With DFT-HSE06, we obtain for tetragonal NbIr8 (I4/mmm, no. 139) a calculated energy band gap of 0.00 eV.
With DFT-r2SCAN, we obtain for a Fe-for-Co substitution in full-Heusler Co2MnGa (1 out of 16) an average DOS within approximately ±0.4 eV of the Fermi level of 0.714 states/eV per atom, a spin polarization near EF of -0.23 %, a net magnetic moment of the simulation cell (spin only) of 39.65 μB and a largest atomic spin magnetic moment of 3.099 μB.
Calculations on tetragonal FePt2Zn (P4/mmm, no. 123) with PBEsol+DMFT yield a largest lasting magnetic moment of any d shell in the paramagnetic regime of 2.769 μB and a maximum instantaneous local moment of a d shell of 2.933 μB.
With DFT-r2SCAN, we obtain for a neutral Se vacancy (next to 3 Ge) in Ge2SbSe3 (P-1) (36-atom cell) an average DOS within approximately ±0.4 eV of the Fermi level of 0.193 states/eV per atom.